Calculated properties

V_Al–Ga_Al in wurtzite AlN in P63mc (in the lowest form on its migration path) was studied in DFT-PBEsol (remark: a rival form or path lies close; not checked against measurements), where its charge-state -3 relaxation volume, Fermi level pinned to the valence band edge equals 8.1 Å^3 and its V_rel (q = -3, EF = CBM) equals -11.7 Å^3.

Within DFT (r2SCAN), Nb on Al's site in B2 NiAl in Pm-3m (remark: not checked against measurements) is found to have an Ω_rel of 7.1 Å^3, a slope of the defect formation energy versus biaxial strain in the (001) plane (tensile positive) of -56 meV/% and a strain derivative of the defect formation energy under uniaxial tension along [100] of -17 meV/%.